DFT results

OFR2 run on CoPd2 (space group #71) finished: computed band-gap energy = 0.00 eV
DFT-r2SCAN run on Mg2CuGa8 (space group #65), point defect Si_Ga (site 1 of 3), 1-in-24 replacement finished: unit-cell edge length a = 5.825 Å, b = 5.841 Å, length of lattice vector c = 11.14 Å, average bond length at the dopant site (12 nearest neighbors) = 2.920 Å, ΔV/V (per-atom volumes) = -0.382 %
PET-OMat-S (machine-learned potential) run on Mn4VFeGe2N2 (space group #97) finished: bulk modulus = 102 GPa
DFT-HSE06 run on VNbMo2O10 (space group P4mm), neutral O vacancy (next to 1 Mo and 1 Nb), 28-atom cell finished: average DOS within approximately ±0.4 eV of the Fermi level = 0.026 states/eV per atom, DOS spin polarization near EF = -26.16 %, total magnetic moment per cell = 2 Bohr magnetons, largest local magnetic moment (spin contribution) = 0.742 Bohr magnetons
DFT-r2SCAN run on Mg6Pt5Au (space group #10) finished: unit-cell edge length a = 4.636 Å, b = 5.949 Å, length of lattice vector c = 6.927 Å
DFT (LDA) run on MnFe2Ni3 (101) surface (space group #123), film 9.5 angstroms in thickness finished: average DOS within approximately ±0.2 eV of the Fermi level = 1.139 states/eV per atom, DOS spin polarization near EF = -19.66 %, largest local magnetic moment (spin contribution) = 3.134 Bohr magnetons
DFT-PBEsol run on Ba6ZrS8 (space group #225), point defect Vac_S^{0} (6-fold site), calculated in a cell of 30 atoms (remark: doubtful: the moment doesn't fit the electron count, so bands are partly filled on this k-mesh) finished: computed largest spacing between adjacent energy levels near the Fermi level = 1.543 eV, computed gap between the highest occupied and lowest unoccupied levels = 0.000 eV
DFT (LDA) run on Fe4Ir7Ni (space group #164) finished: average DOS within approximately ±0.4 eV of the Fermi level = 1.218 states/eV per atom, DOS spin polarization near EF = 5.28 %, largest local magnetic moment (spin contribution) = 2.408 Bohr magnetons